First-principles data

Compound  Case  Functional  Remark  Initial-state In 1s binding-energy shift (relative to its element's mean in the defect-free film) [eV]  Initial-state In 1s binding-energy shift (relative to the same atom without the defect) [eV]
non-crystalline InGaZnO4  In atom (bonded to 6 O; 2.54 Å from the defect) at interstitial H (charge +1; as a hydroxyl; nearest metals Zn at 2.2 Å, In at 2.5 Å, In at 2.6 Å, Ga at 2.6 Å and In at 2.7 Å)  DFT-r2SCAN  not checked against measurements; a learned potential made the glass; without the cell's charged background, about 0.2 eV higher per unit of positive charge; with the core hole its sign may differ  0.07  0.04